With r2SCAN shifted to the HSE06 gap, we obtain for orthorhombic Y2CuInS4 [Cmcm, orthorhombic] an index of refraction along a at a wavelength of 589 nm of 2.94, a b-axis refractive index at 589 nm of 2.81 and a RI at 589 nm (along c) of 2.91.
With DFT (r2SCAN), we obtain for tetragonal CoNi4Zn5 [P4/mmm, tetragonal] a mean Bader atomic volume of cobalt of 12.3 Å3, a mean Bader atomic volume of nickel of 12.0 Å3 and a mean Bader atomic volume of zinc of 11.3 Å3.
Calculations on Co2AuSn4 [R-3m] with DFT (r2SCAN) yield a wavelength of the dip in R(λ) of 670 nm and a reflectance at the local minimum of the reflection spectrum of 51 %.
With DFT (r2SCAN), we obtain for trigonal MgIrTlH6 [P312, trigonal] an average Bader charge of Mg of 1.68 e, an average Bader charge of Ir of -0.03 e, an average Bader charge of Tl of 0.67 e and an average Bader charge of H of -0.39 e.
With hybrid DFT (HSE06), we obtain for tetragonal LiTaO3 [P4/mbm, tetragonal] a theoretical bandgap of 3.88 eV. In experiments on LiTaO3 (R3c), the band gap is 4.7 eV.
With r2SCAN shifted to the HSE06 gap, we obtain for Ac2MgGeO6 [P4/mmm] an ordinary refractive index at 589 nm of 2.04 and a RI at 589 nm (along c) of 2.03.
Calculations on tetragonal Zr2AgZn [P4/mmm, tetragonal] with DFT (r2SCAN) yield an imaginary part of the dielectric constant due to interband transitions at 0.5 eV of 44, an imaginary part of the dielectric constant due to interband transitions at 0.75 eV of 34, an imaginary part of the dielectric constant due to interband transitions at 1 eV of 37, an imaginary part of the dielectric constant due to interband transitions at 1.25 eV of 33, an imaginary part of the dielectric constant due to interband transitions at 1.5 eV of 23 and an imaginary part of the dielectric constant due to interband transitions at 2 eV of 14.
Calculations on C4H6BF4LiO2 [P212121] with r2SCAN+rVV10 yield an electron effective mass along the a axis of 4.3 m₀.